Simulation summary

compound	space group	functional	electron effective mass m* [mₑ]
rhombohedral Fr4CdNi3F12	R-3m, No. 166	r2SCAN+U	0.96
cubic Li4Al3Ge3O12Br	P-43n, No. 218	DFT-r2SCAN	0.50
tetragonal Ra2YO3Cl	P4/nmm, No. 129	DFT-r2SCAN	0.50
Pb2(AsF6)(HF2)F2	P-1	r2SCAN+rVV10	2.60
cubic Rb2LiVF6	Fm-3m, No. 225	r2SCAN+U	38.00
monoclinic HoIBr2	C2/m, No. 12	r2SCAN+rVV10	0.83
UHBr6	P-1	r2SCAN+rVV10	26.00
monoclinic CmSbBr6	C2, No. 5	r2SCAN+rVV10	48.00
monoclinic Rb5US5	C2/m, No. 12	r2SCAN+rVV10	7.20
tetragonal BaEuCl2F2	P4mm, No. 99	DFT-r2SCAN	0.59
cubic CePtSb	F-43m, No. 216	r2SCAN+rVV10	0.27
C14H14OSe	P-1	r2SCAN+rVV10	4.20
RbSn(SO4)2	P-3	DFT-r2SCAN	1.90
triclinic NiSeO2	P1, No. 1	r2SCAN+U	1.90
monoclinic C7H8Br3N	P2_1/c, No. 14	r2SCAN+rVV10	8.90
tetragonal K2CrBr4	P4/mmm, No. 123	r2SCAN+U+rVV10	7.60
orthorhombic La3InTe6	Cmc2_1, No. 36	r2SCAN+rVV10	0.68
LiBiMgF6	P-31c	DFT-r2SCAN	1.20
monoclinic C6H2Cl4	P2_1/c, No. 14	r2SCAN+rVV10	3.10
tetragonal NaTlZn2F6	P4/mmm, No. 123	DFT-r2SCAN	0.61
tetragonal CsN3	-	DFT-r2SCAN	1.10
orthorhombic Ba4FeTi2O10	Cmce, No. 64	r2SCAN+U	3.50
orthorhombic Ba2Si	Pnma, No. 62	DFT-r2SCAN	0.32
hexagonal Mo2TeSe3	P-6m2, No. 187	r2SCAN+rVV10	0.77